Simulation summary

orthorhombic calcium orthogermanate [Pnma], calcium vacancy migration, ion charge: 2, path: the easiest by r²SCAN on a learned potential's paths -> diffusion barrier 1.04 eV
orthorhombic FeBa3O5 [Pnma] by r²SCAN+U -> ΔE_hull 22 meV/atom, crystallographic density Dx 5.76 g/cm^3
monoclinic HfO2 [P21/c], Mg on Hf's site next to Ti on Hf's site by HSE06 -> binding energy Eb (EF = Ev + Eg/2, energy cost of separating the pair) 0.26 eV, binding energy Eb (neutral defects, energy cost of separating the pair) 0.38 eV
α-ThSi2-type lanthanum disilicide, (001) facet, Si termination above La by r²SCAN -> WF 4.46 eV